DFT results

With TASK, we obtain for KBaBi [F-43m] a CBM effective mass of 0.27 m_0. With TASK, we obtain for orthorhombic BaGa₂Se₂Te₂ [Cccm] a CBM effective mass of 0.37 m_0. With HSE06+D3(BJ), we obtain for trigonal TiVBr₆ [P3̄1m] a CBM effective mass of 1.26 m_0. Calculations on monoclinic Cs₂GaScO₄ [P2/m] with r2SCAN+D3(BJ) yield a CBM effective mass of 0.45 m_0. Calculations on tetragonal CsBaP [P4/nmm] with SCAN+rVV10 yield a CBM effective mass of 0.34 m_0. With PBEsol, we obtain for cubic ZrIrP [F4̄3m] a CBM effective mass of 0.21 m_0. Calculations on rhombohedral Be₂Hg₂Zn₃Te₇ [R3m] with r2SCAN+rVV10 yield a CBM effective mass of 0.10 m_0. With TASK, we obtain for trigonal ZnCd₂Hg₃Te₆ [P3m1] a CBM effective mass of 0.06 m_0. Calculations on CsRbNa2ZrTiO6 [Amm2] with HLE16 (remark: doubtful) yield a CBM effective mass of 4.78 m_0. With PBEsol, we obtain for monoclinic Sc₂InAlGaN₅ [Cm] a CBM effective mass of 0.54 m_0. With PBEsol, we obtain for triclinic ZnCd₂Al₂Te₆ [P1] a CBM effective mass of 0.14 m_0. With TASK, we obtain for triclinic CsLiTeBr₅Cl [P1] a CBM effective mass of 3.32 m_0.